DFT results

LAK on r2SCAN geometries predicts that an O atom (bonded to 3 Ga; 2.53 Å from the defect) at interstitial H (charge -1; as a hydroxyl; nearest metals Ga at 2.3 Å, Ga at 2.4 Å, Ga at 2.6 Å, Ga at 2.7 Å and Zn at 3.1 Å) in amorphous Ga-Zn oxide (Ga:Zn = 5:1) (remark: such values missed their lab check; a learned potential made the glass; metals trap two of the electrons) has an electric quadrupole coupling constant C_Q of the O-17 nucleus of 5.14 MHz.
LAK on r2SCAN geometries predicts that an O atom (bonded to 1 In, 2 Ga and 1 Zn at 1.85 to 2.21 Å) in amorphous phase of In-Ga-Zn-O with 3:2:1 cation stoichiometry (sample 6, generated by quenching, no defect introduced) (remark: such values missed their lab check; a learned potential made the glass) has an electric quadrupole coupling constant C_Q of the O-17 nucleus of 2.58 MHz.
LAK on r2SCAN geometries predicts that an O atom (bonded to 2 Ga and 1 Zn; 3.50 Å from the defect) at an O vacancy holding one H (charge -1; as H on metal; the missing O was bonded to 3 Ga and 1 Zn; nearest metals Ga at 1.5 Å, Ga at 1.8 Å, Zn at 2.2 Å, Ga at 2.4 Å and Zn at 3.4 Å) in amorphous phase of In-Ga-Zn-O with 1:4:1 cation stoichiometry (remark: such values missed their lab check; a learned potential made the glass; it may ionize in a larger cell; metals trap two of the electrons, and in HSE06 such forms are almost never as stable as charge +1) has an electric quadrupole coupling constant C_Q of the O-17 nucleus of -4.73 MHz.
LAK on r2SCAN geometries gives an O atom (bonded to 1 In and 2 Ga; 3.38 Å from the defect) at an O vacancy (charge 0; the missing O was bonded to 2 In and 1 Ga; nearest metals Ga at 1.4 Å, In at 2.1 Å, In at 2.5 Å, Ga at 2.9 Å and Ga at 3.3 Å) in a-InGaO (In:Ga = 1:2) (remark: such values missed their lab check; a learned potential made the glass; the sign means little, as η is near 1) an electric quadrupole coupling constant C_Q of the O-17 nucleus of 4.81 MHz.
LAK on r2SCAN geometries predicts that an O atom (bonded to 3 Zn; 2.68 Å from the defect) at interstitial H (charge -1; as H on metal; nearest metals Zn at 1.7 Å, Ga at 1.8 Å, Zn at 2.2 Å, Zn at 3.0 Å and Zn at 3.1 Å) in a-GaZnO (Ga:Zn = 1:5) (remark: such values missed their lab check; a learned potential made the glass; usually not the lowest form at this charge) has an electric quadrupole coupling constant C_Q of the O-17 nucleus of 5.47 MHz.
r²SCAN predicts that an O atom (bonded to 1 In and 2 Ga; 3.63 Å from the defect) at an O vacancy holding one H (charge -1; as H on metal; the missing O was bonded to 1 In and 2 Ga; nearest metals Ga at 1.3 Å, Ga at 1.8 Å, In at 2.4 Å, Ga at 3.1 Å and Ga at 3.6 Å) in a-InGaO (In:Ga = 1:5) (remark: such values missed their lab check; a learned potential made the glass; the structure isn't a minimum in HSE06; it may ionize in a larger cell; metals trap two of the electrons, and in HSE06 such forms are almost never as stable as charge +1) has an electric quadrupole coupling constant C_Q of the O-17 nucleus of 4.76 MHz and a η (EFG) of 0.41.
LAK on r2SCAN geometries gives an O atom (bonded to 3 In and 1 Zn; 3.80 Å from the defect) at an O vacancy with one H 3.0 Å away (charge -1; as H on metal; the missing O was bonded to 2 Ga and 1 Zn; the metals nearest to the vacant site are Zn at 1.8 Å, In at 2.0 Å, In at 2.5 Å, Ga at 3.3 Å and Ga at 3.5 Å) in amorphous In-Ga-Zn oxide (In:Ga:Zn = 2:3:1) (remark: such values missed their lab check; a learned potential made the glass; metals trap two of the electrons, and in HSE06 such forms are almost never as stable as charge +1; includes a lasting rearrangement of the glass) an electric quadrupole coupling constant C_Q of the O-17 nucleus of 3.26 MHz.
HSE06 on r2SCAN geometries gives an O atom (bonded to 1 In and 3 Zn; 3.44 Å from the defect) at an O vacancy holding one H (charge +1; as H on metal; the missing O was bonded to 4 Zn; nearest metals Zn at 1.9 Å, Zn at 2.0 Å, Zn at 2.0 Å, Zn at 3.0 Å and Zn at 3.5 Å) in amorphous In-Zn oxide (In:Zn = 1:3) (remark: such values missed their lab check; a learned potential made the glass) an electric quadrupole coupling constant C_Q of the O-17 nucleus of 1.66 MHz.